Simulation summary

Calculations on ZrNb₄Ir₅ [P4/mmm] with r2SCAN meta-GGA yield a volume per atom of 16.2 Å^3/atom.